First-principles data

[EAM (force field)] Fe2CoPt intermetallic (Cmcm): lowest optical phonon at the zone centre (negative if imaginary) = 78.66 cm⁻¹
[PET-OMAD-S (machine-learned potential)] tantalum tungsten silicide (TaW3Si8) (Cmmm): lowest optical phonon at the zone centre (negative if imaginary) = 114.1 cm⁻¹
[CHGNet 0.3.0 (machine-learned potential)] Heusler Ni2MnSn: lowest optical phonon at the zone centre (negative if imaginary) = 101.6 cm⁻¹
[Stillinger-Weber (force field)] hexagonal ZnTe (P63mc): lowest optical phonon at the zone centre (negative if imaginary) = 58.58 cm⁻¹
[MACE-MPA-0 (machine-learned potential)] strontium silver barium oxide (SrAg4BaO4) (C2): lowest optical phonon at the zone centre (negative if imaginary) = 30.87 cm⁻¹
[DFT (PBEsol)] BaSrZrSnO6 (P42/m): lowest optical phonon at the zone centre (negative if imaginary) = -54.11 cm⁻¹
[DFT (PBEsol)] magnesium nickel oxide (MgNiO2) (R-3m): lowest optical phonon at the zone centre (negative if imaginary) = 233.9 cm⁻¹
[DFT (PBEsol)] scandium aluminum nitride (Sc2AlN3) (P-3m1), ε_[0001] = -1.6%, uniaxial: lowest optical phonon at the zone centre (negative if imaginary) = 194.2 cm⁻¹
[DFT-LDA] lanthanum boride (LaB6) (Pm-3m), 6 GPa: lowest optical phonon at the zone centre (negative if imaginary) = 203.4 cm⁻¹
[DFT-LDA] CsBa2PCl2 (P-6m2): lowest optical phonon at the zone centre (negative if imaginary) = 37.52 cm⁻¹
[MACE-MPA-0 (machine-learned potential)] PtAgCuAl intermetallic (Pmmm): lowest optical phonon at the zone centre (negative if imaginary) = 94.55 cm⁻¹
[DFT-LDA] Hg2AsI (R3m): lowest optical phonon at the zone centre (negative if imaginary) = 18.82 cm⁻¹
[PET-OMat-S (machine-learned potential)] Sn3Si5C4Ge4 (Pm): lowest optical phonon at the zone centre (negative if imaginary) = -34.09 cm⁻¹
[GFN1-xTB (tight binding)] indium gallium aluminum nitride (In4GaAlN6) (Cm): lowest optical phonon at the zone centre (negative if imaginary) = 65.27 cm⁻¹
[MACE-MPA-0 (machine-learned potential)] scandium indium aluminum oxide (ScInAl2O6) (R3), (11-20) biaxial strain, ε = -1%: lowest optical phonon at the zone centre (negative if imaginary) = 165.9 cm⁻¹
[SevenNet-0 (machine-learned potential)] Li2CaMgP2O8 (P-3): lowest optical phonon at the zone centre (negative if imaginary) = -64.72 cm⁻¹